{"compound": "am-InGaZnO4", "system": "O atom (neighbours Ga at 1.86 Å (which has 4 O), Zn at 1.95 Å (4 O), In at 2.13 Å (6 O); 1.99 Å from the defect) at an O vacancy (charge +2; the missing O was bonded to 2 Ga and 1 Zn; nearest metals Ga at 2.1 Å, Zn at 2.2 Å, Ga at 2.6 Å, Zn at 3.0 Å and In at 3.2 Å)", "method": "LAK with a full core hole on r2SCAN geometries", "remark": "such values missed their lab check; a learned potential made the glass", "E_onset(with defect) − E_onset(without defect) for the same atom's O K-edge absorption [eV]": 0.44, "O K-edge XAS centroid shift vs. the same atom in the defect-free structure [eV]": -0.08}